DFT results

We ran r²SCAN on Mg2WCo5B2 (P4/mbm) and found that its magnetic moment is 0.00 μB per atom. When KNaV4O9·2H2O (C2/c) is calculated with r²SCAN+U, the hole mass (along c) is 4.2 m_e. When C4H16Ga2MnN4S4 (C2/c) is calculated with r²SCAN+rVV10, the gap slope with pressure is -75.1 meV/GPa, the theoretical gap slope with log volume is 1.67 eV, the theoretical least direct gap slope with log volume is 1.62 eV, the log moment slope with log volume is 0.01 and the hydrostatic bulk modulus is 22.3 GPa. We ran r²SCAN with spin–orbit coupling on Cu3FeS4 (P-43m) and found that its orbital moments (spins along a, Cu) is 0.010 μB, its orbital moments (spins along a, Fe) is 0.013 μB and its orbital moments (spins along a, S) is 0.003 μB. We ran r²SCAN on MnPd7Ge2 (I4/mmm) and found that its electrons per atom (filled shells, Ge 4p) is 2.7 and its band centre from the Fermi level (filled shells, Ge 4p) is -4.34 eV. When TmSCl (Pmmn) is calculated with r²SCAN+rVV10 shifted to the HSE06 gap, the refractive index at long wavelengths is 2.08, the electronic permittivity is 4.34, the refractive index at 589 nm is 2.16, the birefringence at long wavelengths is 0.170, the birefringence at 589 nm is 0.212 and the Abbe number is 20. We ran r²SCAN on Hf2Ga (I4/mcm) and found that its unscreened plasma energy of free electrons is 4.19 eV, its least unscreened plasma energy over polarisations is 3.46 eV, its lowest plasmon is 16.97 eV, its sunlight absorbed by an opaque piece is 46 %, its daylight through a 10 nm film is 35 % and its width of hyperbolic range is 0.00 eV. When Tl3SmSb2Se6 (C2/m) is calculated with r²SCAN+rVV10 shifted to the HSE06 gap (remark: 4f levels left out), the theoretical onset above band gap is 0.46 eV, the onset of direct absorption at 10 per μm is 1.87 eV, the direct absorption at 589 nm is 20 per μm and the efficiency of an ideal solar cell 0.5 μm thick by direct absorption is 21.2 %.